DFT results

When Cs₂LaPd₅As₂ (#139) is calculated with r2SCAN meta-GGA, the formation enthalpy is -0.7 eV per atom. When LiLuF4 (I41/a) is measured, the density is 6.186 g/cm³ (scheelite, 300 K). When LiLuF4 (I41/a) is calculated with r2SCAN meta-GGA, the density is 6.24 g/cm³, the E_compound − E_competing phases is -23 meV per atom and the cohesive energy per atom is 5.58 eV per atom. When the (11-20) surface of ScGaO3 (P63cm) is calculated with band alignment (HSE06, as a correction to r2SCAN), the CBO with respect to cubic SiC (HSE06) is 1.89 eV, the HSE06 valence band offset (hole barrier) from cubic SiC is 0.87 eV and the lower of the HSE06 electron and hole injection barriers from cubic SiC at the lowest-energy surface is 0.87 eV. We ran r2SCAN meta-GGA on CaInN (#186) and found that its mean atomic volume is 19 A^3/atom.